Calculated properties

At the HSE06 ΔSCF on r2SCAN geometries level, the nearest metal to an H on metal at an O vacancy holding one H (charge -1; with two electrons trapped on metals) in amorphous InGaZnO_x (In/Ga/Zn molar ratio 2/1/1) (remark: not checked against measurements; a learned potential made the glass; most sites may ionize in a larger cell; some sites include a lasting rearrangement of the glass; most sites are probably less stable than at charge +1) shows a scatter (1σ) of the core-level In 3d binding-energy shift (over 10 sites where that is In) of 0.21 eV and a scatter (1σ) of the core-level Zn 2p binding-energy shift (over 13 sites where that is Zn) of 0.29 eV. According to LAK ΔSCF on r2SCAN geometries, the nearest metal to an H on metal at an O vacancy holding one H (charge -1; with two electrons trapped on metals) in amorphous InGaO_x (In/Ga = 3/1) (remark: not checked against measurements; a learned potential made the glass; most sites may ionize in a larger cell; some sites aren't minima in HSE06; most sites are probably less stable than at charge +1) has a scatter (1σ) of the core-level In 3d binding-energy shift (over 7 sites where that is In) of 0.37 eV. According to HSE06 ΔSCF on r2SCAN geometries, the nearest metal to an H on metal at interstitial H (charge -1) in amorphous InGaZnO_x (In/Ga/Zn molar ratio 3/1/1) (remark: not checked against measurements; a learned potential made the glass; some sites aren't minima in HSE06; some sites include a lasting rearrangement of the glass; most sites probably have a lower form) has a scatter (1σ) of the core-level In 3d binding-energy shift (over 18 sites where that is In) of 0.18 eV. According to LAK ΔSCF on r2SCAN geometries, the nearest metal to an H on metal at an O vacancy holding one H (charge -1; with two electrons trapped on metals) in amorphous InGaZnO_x (In/Ga/Zn molar ratio 10/1/1) (remark: not checked against measurements; a learned potential made the glass; most sites may ionize in a larger cell; some sites aren't minima in HSE06; some sites include a lasting rearrangement of the glass; most sites are probably less stable than at charge +1) has a scatter (1σ) of the core-level In 3d binding-energy shift (over 17 sites where that is In) of 0.25 eV.